1. β-Si3N4(0001) with 6.0 NH2 and 6.0 NH per nm², reaction N-H* + Cu(acac)2 → N-Cu(acac)* + Hacac (first ligand exchange), 1.50 nm² cell: rev-vdW-DF2//r2SCAN+rVV10 (remark: not checked against measurements) precursor-state adsorption energy before reaction (negative = bound) -0.86 eV, ΔE_rxn from the separated reactants to the separated products 0.50 eV, best-site reaction energy including product desorption, from separated reactants to separated products (best of the sites found) 0.11 eV, reaction energy excluding product desorption (separated reactants to adsorbed products) -0.03 eV, ΔE_des of the gaseous product 0.53 eV
2. N on O's site near the interface of amorphous Al2O3 on amorphous InGaZnO4, 0.4 Å into the amorphous Al2O3 from interface 2, at a site bonded to 2 Al + 2 In: r2SCAN (remark: one site in one model; a metastable level in HSE06; the glass itself may hold the carrier; includes a wider rearrangement of the stack; not converged with the cell's size; an unsure charge correction; the same calculation in HSE06 missed its lab check) Et − Ev (+4/+3), a-InGaZnO₄ 1.11 eV
3. thermal ALD of Mo on Mo(110) from MoOF4, then HI, then H2, doses: 10 Pa for 2 s then 100 Pa for 10 s then 100 Pa for 10 s, with 5 s purges: a mean-field microkinetic model on r2SCAN+rVV10//rev-vdW-DF2 (worse than guessing on published processes) (remark: this model missed its lab check; saturation is unsure, as dense layers rebuild the surface; no growth of Mo; that may be false, as this functional puts deposition too far uphill) net growth per cycle (GPC) of Mo at 300 °C 0.13 atoms/nm²
4. TiBr₄ adsorbed on the Al-terminated (110) face of Al₃Ti after preadsorption of 7.1 CH₃ species per nm², lateral cell area: 1.4 nm²: rev-vdW-DF2 (remark: the layer has a lower arrangement that the search missed; the search may have missed a lower arrangement of the layer; the layer is metastable; a rough estimate, and no saddle) penetration barrier through the adlayer, relative to the gas-phase molecule 1.10 eV
5. oxygen vacancy (V_O) in the vicinity of the SiO₂/Si(111) interface, site in the amorphous SiO₂ film, 4.5 Å off interface 1, CN = 2 (Si): TASK (remark: one site in one model; the same calculation in HSE06 missed its lab check) U_eff (q = +1) -1.17 eV
6. tetragonal ordered AlSb₀.₅As₀.₅ [P4̄m2, #115], point defect Mo_Al, alloy with ordered site occupancies: r2SCAN+rVV10 with HSE06 band edges (remark: spin-orbit coupling matters here, and is left out; less sure for a partly filled d or f shell) (1+/0) charge transition level above the VBM 0.70 eV, (1+/0) charge transition level below the CBM 0.64 eV
7. Co-on-Ni substitutional defect at a CsCl-type NiAl Σ5 (210)[001] symmetric tilt CSL boundary, solute coverage 1.36 atoms/nm²: PBEsol (remark: not checked against measurements; the solute's site lies off the boundary plane) segregation energy at the most favourable site relative to the corresponding bulk NiAl site, negative if bound 0.03 eV
8. AlSb [F-43m], Sb on Al's site at the Sb core of the 30° Shockley partial, Burgers vector 1/6⟨112⟩, line along ⟨110⟩, glide plane (111), core structure: glide set, with its core atoms paired along the line, one defect per 17.5 Å of line: r2SCAN nearest-neighbour distance of Sb in the bulk, charge state +1 2.91 Å, Löwdin charge of Sb in the bulk, charge state +1 0.20 e, Hirshfeld-projected atomic moment of antimony in the bulk for defect charge +1 0.05 μB
9. tantalum-doped Ga₂O₃ in the α (R-3c) phase (Ta on 6.25% of Ga sites, 2.6×10²¹ Ta atoms per cm³), neutral dopants in a periodic supercell, undoped r2SCAN lattice parameters, without SOC: r2SCAN (remark: not checked against measurements; dopant states pin the Fermi level, so the carrier count is an estimate) proportion of the CBM wavefunction residing on Ta 1.2 %, energy of the minority-spin conduction band edge relative to the majority-spin edge 0.048 eV
10. Ni substituting for Si at the (113) twin boundary in C54 TiSi2, 1.4 solute atoms per nm², with a the shortest axis and c the longest: LAK + Landauer transport (remark: the same calculation in r2SCAN missed its lab check on pure metals' clean boundaries; may not be converged) increase in resistance-area product over the clean boundary 0.14 fΩ m², specific resistance 1.80 fΩ m², mean probability of electron backscattering at the interface 52.2 %, Landauer conductance per unit cross-sectional area 0.2892 ×10¹⁵ S/m²
11. otherwise adsorbate-free InP(110) surface, reaction AsH3(g) + Cl* → AsH2* + HCl(g) (exchange with a surface group; the molecule's H atom bonds to the surface group's Cl atom, and the rest of the molecule stays on the surface) at a surface In atom, H adsorbed on a neighbouring P atom, 1.47 nm² slab cell: r2SCAN+rVV10 (remark: the saddle may be that of another motion) Bader charge of reacting In (TS) 0.96 e, Bader charge of reacting Cl (TS) -0.30 e, Bader charge of reacting As (TS) 0.17 e, Bader charge of reacting H (TS) 0.33 e
12. bare GaN(101̄0) surface, ordered monolayer of the thiol C11H25NS (R-SH → RS* + H*, R = 11-aminoundecyl, H* on a surface anion), 2.43 molecules per square nanometre, with 2 in the computational cell: BEEF-vdW on rev-vdW-DF2 geometries (remark: this kind of calculation missed its lab check; such changes were mostly too negative) work function change upon coating (vacuum level shift, no band bending) -0.58 eV